Calculated properties

[r2SCAN] YMgZr2Ir4 in R-3m, No. 166: permittivity at 633 nm (ε1) = -1.6, permittivity at 633 nm (ε2) = 14
[r2SCAN] ZrPd6Ag in P4/mmm, No. 123: permittivity at 633 nm (ε1) = 22, permittivity at 633 nm (ε2) = 29
[r2SCAN] SrPd3Sb in Imma: permittivity at 633 nm (ε1) = -1.2, permittivity at 633 nm (ε2) = 16
[r2SCAN] CrIr in Cmmm, No. 65: permittivity at 633 nm (ε1) = 14, permittivity at 633 nm (ε2) = 32
[r2SCAN] HfTa2 in P6_3/mmc, No. 194: permittivity at 633 nm (ε1) = 3.9, permittivity at 633 nm (ε2) = 27
[r2SCAN] FeRuSi2 in P4/mmm, No. 123: permittivity at 633 nm (ε1) = 9.5, permittivity at 633 nm (ε2) = 13
[r2SCAN] ordered Mg0.5Zn0.5TiPt2 in R-3m, No. 166: permittivity at 633 nm (ε1) = -1.1, permittivity at 633 nm (ε2) = 14
[r2SCAN] Ni5Cu in Cmmm: permittivity at 633 nm (ε1) = -14, permittivity at 633 nm (ε2) = 20
[r2SCAN] Ni4Au2Sn7 in C2/m: permittivity at 633 nm (ε1) = -2.8, permittivity at 633 nm (ε2) = 25
[r2SCAN] Mg5AuIn2 in Pbam, No. 55: permittivity at 633 nm (ε1) = -29, permittivity at 633 nm (ε2) = 21
[r2SCAN] Zr4NbRu5 in P4/mmm: permittivity at 633 nm (ε1) = 8.1, permittivity at 633 nm (ε2) = 24
[r2SCAN] ZrPd5Sn in P4/mmm, No. 123: permittivity at 633 nm (ε1) = 3.2, permittivity at 633 nm (ε2) = 41
[r2SCAN] V3Ru5 in Cmmm, No. 65: permittivity at 633 nm (ε1) = 6.1, permittivity at 633 nm (ε2) = 54
[r2SCAN] NiScS2 in P3m1: permittivity at 633 nm (ε1) = 8.2, permittivity at 633 nm (ε2) = 11
[r2SCAN] La4Co2Cu in Cmcm: permittivity at 633 nm (ε1) = -7.2, permittivity at 633 nm (ε2) = 24
[r2SCAN] Ti3CrCo2 in P4/mmm, No. 123: permittivity at 633 nm (ε1) = 16, permittivity at 633 nm (ε2) = 20
[r2SCAN] CaAu2Ga in P6_3/mmc, No. 194: permittivity at 633 nm (ε1) = -12, permittivity at 633 nm (ε2) = 7.1
[r²SCAN+rVV10] ordered BiSb0.5As1.5 in Pmmn, No. 59: permittivity at 633 nm (ε1) = -46, permittivity at 633 nm (ε2) = 22
[r2SCAN] HfZr2As3 in Immm, No. 71: permittivity at 633 nm (ε1) = 1.8, permittivity at 633 nm (ε2) = 9.5
[r2SCAN] Sc4MgGa3 in R-3m, No. 166: permittivity at 633 nm (ε1) = 0.90, permittivity at 633 nm (ε2) = 28
[r2SCAN] SrPdCuSb2 in I-4m2: permittivity at 633 nm (ε1) = -0.62, permittivity at 633 nm (ε2) = 13
[r2SCAN] LaInSnGe in Pmmm, No. 47: permittivity at 633 nm (ε1) = -15, permittivity at 633 nm (ε2) = 19
[r²SCAN+rVV10] GeSe2F5 in C2/m: permittivity at 633 nm (ε1) = 4.1, permittivity at 633 nm (ε2) = 0.52
[r2SCAN] Ca2Ni3Ge5 in Ibam, No. 72: permittivity at 633 nm (ε1) = -2.7, permittivity at 633 nm (ε2) = 15
[r2SCAN] PtSi2 in Pnnm, No. 58: permittivity at 633 nm (ε1) = 14, permittivity at 633 nm (ε2) = 6.7
[r2SCAN] U2AsN2 in P-3m1, No. 164: permittivity at 633 nm (ε1) = 12, permittivity at 633 nm (ε2) = 15
[r²SCAN+rVV10] BaSrRhAs in Amm2: permittivity at 633 nm (ε1) = 12, permittivity at 633 nm (ε2) = 23
[r2SCAN] La2PtCu in Pmc21: permittivity at 633 nm (ε1) = -2.8, permittivity at 633 nm (ε2) = 14
[r²SCAN+rVV10] ZrSnPo in P4/nmm, No. 129: permittivity at 633 nm (ε1) = 15, permittivity at 633 nm (ε2) = 23
[r2SCAN] Sc3Pd4Ag in R-3m, No. 166: permittivity at 633 nm (ε1) = -2.1, permittivity at 633 nm (ε2) = 7.0
[r2SCAN] Ti2Pd2Pt in Cmcm, No. 63: permittivity at 633 nm (ε1) = 13, permittivity at 633 nm (ε2) = 20
[r2SCAN] Ag2ZnAl in Imm2, No. 44: permittivity at 633 nm (ε1) = -12, permittivity at 633 nm (ε2) = 26